| formula | space group | method | B0 [GPa] |
|---|---|---|---|
| BeCu2PbSe4 | Ama2 | MACE-MPA-0 (machine-learned potential) | 53 |